{"formula": "YCu4Al8", "sg": "I4/mmm", "xc": "rSCAN", "remark": "doubtful: it includes the strain energy of another functional's geometry", "ΔHf [eV/atom]": -0.34}
{"formula": "Ta9Re4Co", "sg": "P63/mmc", "xc": "GGA-PBE", "ΔHf [eV/atom]": -0.10}
{"formula": "Ru2Ni2SiGe", "sg": "P3m1", "xc": "GGA-PBE", "ΔHf [eV/atom]": -0.28}
{"formula": "Mn3SeO6", "sg": "R3", "xc": "GGA-PBEsol", "remark": "doubtful", "ΔHf [eV/atom]": -1.30}
{"formula": "Mg2Er3Cr13", "sg": "R-3m", "xc": "GGA-PBE", "ΔHf [eV/atom]": 0.34}
{"formula": "La4MnFeO8", "sg": "Cmmm", "xc": "PBE+U", "ΔHf [eV/atom]": -3.13}
{"formula": "zinc-blende SiGe", "sg": "F-43m", "xc": "LDA", "ΔHf [eV/atom]": 0.01}
{"formula": "MgPtTiO4", "sg": "Imma", "xc": "MACE-MPA-0 (machine-learned potential)", "ΔHf [eV/atom]": -2.09}
{"formula": "Cu6GaAlF12", "sg": "R-3m", "xc": "GGA-PBEsol", "ΔHf [eV/atom]": -1.63}
{"formula": "TaMoS3Se", "sg": "P3m1", "xc": "MACE-MPA-0 (machine-learned potential)", "remark": "doubtful: it includes the strain energy of another functional's geometry", "ΔHf [eV/atom]": -0.86}
{"formula": "Ag3CuAu2Sn2", "sg": "Pm", "xc": "GGA-PBEsol", "ΔHf [eV/atom]": -0.06}
{"formula": "PdInSn", "sg": "Amm2", "xc": "PET-OMat-S (machine-learned potential)", "ΔHf [eV/atom]": -0.33}
{"formula": "TiSb", "sg": "P63/mmc", "xc": "GGA-PBEsol", "remark": "doubtful: it includes the strain energy of another functional's geometry", "ΔHf [eV/atom]": -0.47}
{"formula": "RuNiCuAl", "sg": "P4mm", "xc": "WC", "ΔHf [eV/atom]": -0.18}
{"formula": "Ag2NbOsO6", "sg": "R-3", "xc": "GGA-PBEsol", "ΔHf [eV/atom]": -1.29}
{"formula": "Cs2CuYCl6", "sg": "Fm-3m", "xc": "PET-MAD-S 1.6 (machine-learned potential)", "ΔHf [eV/atom]": -2.14}